DFT results

Hf2 Li2 Mn1 Se6 (C2/m) / r²SCAN shifted to the HSE06 gap / calculated absorption onset relative to the band gap 0.24 eV / direct absorption edge (α = 10 μm⁻¹) 2.45 eV / direct absorption coefficient at 589 nm 2.0 per μm / η$_{max}$ of an ideal 0.5 μm thick solar cell (direct transitions only) 19.8 %
Ac2GeI2 (P-3m1) / r²SCAN+rVV10 shifted to the HSE06 gap / calculated absorption onset relative to the band gap 0.03 eV / direct absorption edge (α = 10 μm⁻¹) 0.94 eV / direct absorption coefficient at 589 nm 20 per μm / η$_{max}$ of an ideal 0.5 μm thick solar cell (direct transitions only) 25.7 %
MnSnS4 (P2/m) / r²SCAN+rVV10 shifted to the HSE06 gap / calculated absorption onset relative to the band gap 0.36 eV / direct absorption edge (α = 10 μm⁻¹) 1.59 eV / direct absorption coefficient at 589 nm 30 per μm / η$_{max}$ of an ideal 0.5 μm thick solar cell (direct transitions only) 20.5 %
F6 Hg1 Ir1 (R$\bar{3}$) / r²SCAN shifted to the HSE06 gap / calculated absorption onset relative to the band gap 0.10 eV / direct absorption edge (α = 10 μm⁻¹) 3.69 eV / direct absorption coefficient at 589 nm 1.2 per μm / η$_{max}$ of an ideal 0.5 μm thick solar cell (direct transitions only) 14.3 %
Rb2TiSb2 (Ibam) / r²SCAN+rVV10 shifted to the HSE06 gap / calculated absorption onset relative to the band gap 0.02 eV / direct absorption edge (α = 10 μm⁻¹) 0.80 eV / direct absorption coefficient at 589 nm 9.8 per μm / η$_{max}$ of an ideal 0.5 μm thick solar cell (direct transitions only) 21.6 %
Cl2 I4 Rb2 U1 (C2/m) / r²SCAN+U shifted to the HSE06 gap / calculated absorption onset relative to the band gap 0.27 eV / direct absorption edge (α = 10 μm⁻¹) 4.27 eV / direct absorption coefficient at 589 nm 0.00 per μm / η$_{max}$ of an ideal 0.5 μm thick solar cell (direct transitions only) 6.6 %
As1 Cl1 Zn2 (I$\bar{4}$2d) / r²SCAN shifted to the HSE06 gap / calculated absorption onset relative to the band gap 0.16 eV / direct absorption edge (α = 10 μm⁻¹) 3.39 eV / direct absorption coefficient at 589 nm 0.00 per μm / η$_{max}$ of an ideal 0.5 μm thick solar cell (direct transitions only) 12.8 %
F9 Mn2 Tl3 V1 (P$\bar{3}$m1) / r²SCAN+U shifted to the HSE06 gap / calculated absorption onset relative to the band gap 1.35 eV / direct absorption edge (α = 10 μm⁻¹) 5.64 eV / direct absorption coefficient at 589 nm 0.00 per μm / η$_{max}$ of an ideal 0.5 μm thick solar cell (direct transitions only) 3.0 %